First-principles data

With SevenNet-l3i5+D3(BJ) (machine-learned potential), we obtain for the (100) surface of Rb2MgCl2I2 (I4/mmm, #139) (d_slab = 12.7 Å) a surface energy of 0.27 J/m². Calculations on the (11-20) surface of Sr2NiCu (R3m, #160) (d_slab = 6.2 Å) with MACE-MPA-0 (machine-learned potential) yield a surface energy of 0.57 J/m². Calculations on the (001) surface of B-tantalum pentoxide (d_slab = 13.4 Å) with LAK (remark: doubtful: it includes the strain energy of another functional's geometry) yield a surface energy of 1.81 J/m². Calculations on the (10-10) surface of Pd2Ag7 (P-31m, #162) (d_slab = 8.5 Å) with DFT (LDA) (remark: doubtful: it includes the strain energy of another functional's geometry) yield a surface energy of 1.73 J/m². With DFT (LDA), we obtain for the (110) surface of Pb2Sn2SSe3 (P4mm, #99) (d_slab = 6.0 Å) (remark: doubtful: it includes the strain energy of another functional's geometry) a surface energy of 0.29 J/m². With DFT (r2SCAN), we obtain for the (010) surface of MgRh2Zn3 (P21/m) (6.0 Å film) a surface energy of 1.59 J/m². With HISS, we obtain for the (10-11) surface of Ta5Nb2Ni6 (R-3m, #166) (d_slab = 4.2 Å) (remark: doubtful: it includes the strain energy of another functional's geometry) a surface energy of 2.89 J/m². Calculations on the (0001) surface of AgSnCl3 (R-3) (12.0 Å film) with DFT-PBEsol yield a surface energy of 0.01 J/m². Calculations on the (001) surface of Zr2Ti2C3 (C2/m, #12) (d_slab = 15.8 Å) with hybrid DFT (HSE06) (remark: doubtful: it includes the strain energy of another functional's geometry) yield a surface energy of 2.22 J/m². Calculations on the (110) surface of Au3Ag2 (I4/mmm, #139) (d_slab = 6.1 Å) with hybrid DFT (HSE06) (remark: doubtful: it includes the strain energy of another functional's geometry) yield a surface energy of 0.96 J/m². Calculations on the (110) surface of Ir4Rh (I4/m, #87) (d_slab = 12.8 Å) with hybrid DFT (HSE06) (remark: doubtful: it includes the strain energy of another functional's geometry) yield a surface energy of 3.55 J/m². With DFT (r2SCAN), we obtain for the (010) surface of Sr2HfPbO6 (P21/c) (5.9 Å film) a surface energy of 1.12 J/m². Calculations on the (100) surface of Hg3SSe2 (Cmc21) (6.4 Å film) with PET-OMat-S+D3(BJ) (machine-learned potential) yield a surface energy of 0.30 J/m². Calculations on the (10-11) surface of ZrCr6Ge6 (P6/mmm) (11.5 Å film) with PET-OMat-S (machine-learned potential) yield a surface energy of 1.55 J/m². With PET-OMat-S (machine-learned potential), we obtain for the (110) surface of Heusler TaCo2Ga (d_slab = 4.2 Å) a surface energy of 1.88 J/m². Calculations on the (10-10) surface of Mn2Fe3Al4 (P-3m1, #164) (d_slab = 10.6 Å) with PET-OMat-S (machine-learned potential) yield a surface energy of 2.04 J/m². Calculations on the (100) surface of HfRh2Al5 (I4/mmm, #139) (d_slab = 4.1 Å) with PET-MAD-S 1.6 (machine-learned potential) yield a surface energy of 1.99 J/m². With DFT-PBEsol, we obtain for the (11-20) surface of In3Te2 (R-3m, #166) (d_slab = 6.5 Å) a surface energy of 0.35 J/m². Calculations on the (010) surface of InAl2AsSb2 (Imm2) (12.9 Å film) with SG4 (remark: doubtful: it includes the strain energy of another functional's geometry) yield a surface energy of 0.61 J/m². Calculations on the (0001) surface of triiron silicide (Fe3Si) (P6_3/mmc, #194) (d_slab = 4.1 Å) with DFT (r2SCAN) (remark: doubtful) yield a surface energy of 1.92 J/m². With hybrid DFT (HSE06), we obtain for the (110) surface of ordered Hf0.2Zr0.8Zn (P4/mmm, #123) (d_slab = 9.3 Å) (remark: doubtful: it includes the strain energy of another functional's geometry) a surface energy of 1.90 J/m². Calculations on the (11-20) surface of Ba2Pt (R-3m, #166) (d_slab = 6.8 Å) with hybrid DFT (HSE06) (remark: doubtful: it includes the strain energy of another functional's geometry) yield a surface energy of 0.48 J/m². With HISS, we obtain for the (100) surface of CeRh2Ge2 (I4/mmm, #139) (d_slab = 6.2 Å) (remark: doubtful: it includes the strain energy of another functional's geometry) a surface energy of 1.69 J/m². Calculations on the (11-20) surface of InGaAlAs3 (P3m1, #156) (d_slab = 10.3 Å) with DFT-PBEsol yield a surface energy of 0.64 J/m². With r2SCAN+rVV10, we obtain for the (010) surface of strontium disulfide (SrS2) (C2/c, #15) (d_slab = 11.2 Å) a surface energy of 0.91 J/m². With PET-OMat-S (machine-learned potential), we obtain for the (001) surface of NbSn (Cmcm, #63) (d_slab = 11.1 Å) a surface energy of 1.71 J/m². Calculations on the (100) surface of Mg3Rh2Zn4 (C2/m) (12.5 Å film) with hybrid DFT (HSE06) (remark: doubtful: it includes the strain energy of another functional's geometry) yield a surface energy of 1.44 J/m². With SOGGA, we obtain for the (100) surface of PdAgF4 (C2/m, #12) (d_slab = 3.6 Å) (remark: doubtful: it includes the strain energy of another functional's geometry) a surface energy of 0.16 J/m². With r2SCAN+D3(BJ), we obtain for the (111) surface of YbSn3 (Pm-3m) (8.0 Å film) (remark: doubtful: it includes the strain energy of another functional's geometry) a surface energy of 0.73 J/m². Calculations on the (100) surface of NpNi2Ge2 (I4/mmm, #139) (d_slab = 8.0 Å) with DFT (r2SCAN) (remark: not the ground state; doubtful: it includes the strain energy of another functional's geometry) yield a surface energy of 1.36 J/m². With PET-MAD-S 1.6 (machine-learned potential), we obtain for the (100) surface of MgSc2Sn2 (P4/mbm, #127) (d_slab = 11.1 Å) a surface energy of 1.21 J/m². With PET-OMat-S (machine-learned potential), we obtain for the (001) surface of orthorhombic neptunium (d_slab = 8.3 Å) a surface energy of 2.02 J/m².